Simulation summary

GGA-PBEsol run on tetragonal BaMgTe₂ [P4/mmm, #123] (remark: doubtful: the cell and its end members may not have kept one structure) finished: excess enthalpy over a mechanical mixture of Fm-3m BaTe and Fm-3m MgTe = 233.4 meV/atom